Within r²SCAN, SrCaI3Br (C2/m) (remark: doubtful: it includes the strain energy of another functional's geometry) is found to have a mixing energy relative to SrCaI4 and SrCaBr4 in the P2/m structure of 0.737 meV per atom.